Computed values

According to r²SCAN, high quartz (SiO2) has an E_form of -3.05 eV/atom. Experimentally, SiO2 (amorphous, glass) has a formation enthalpy of -903.49 kJ/mol.

At the r²SCAN level, the Mn-Co-Ni compound MnCoNi6 [Pmm2, #25] (+2% uniaxial strain along [010]) shows a net magnetic moment μ of 1.21 Bohr magnetons per atom.

According to PET-OMat-S+D3(BJ) (machine-learned potential), In3GaSe4 (indium gallium selenide) [Pm, #6] (-3.6% uniaxial strain along [100]) has a strain energy E_s of 6.671 meV per atom and a uniaxial tensile stress (negative in compression) of -2.114 GPa.

At the AM05 level, perovskite-type Sc3InB (at 3 GPa) shows an average DOS within approximately ±0.2 eV of the Fermi level of 1.083 states/eV per atom.

At the GGA-PBEsol level, Ba2ZnH6 (barium zinc hydride) [I4/mmm, #139] shows a minimum optical phonon frequency ω_min at the Γ point (imaginary modes negative) of -221.4 1/cm.

According to GGA-PBEsol, CuAuZn2Ge2 (copper gold zinc germanide) [R3m, #160] (-1% uniaxial strain along [0001]) has a cell volume per atom of 16.9 Å³/atom.

At the r²SCAN level, a sheet of WSSe (remark: doubtful) shows an electron affinity of 4.19 eV.

According to GGA-PBE, the W-Re compound W3Re [R-3m, #166] has an average DOS within approximately ±0.2 eV of the Fermi level of 0.716 states/eV per atom and a mean Fermi speed of 6.383 10⁵ m/s.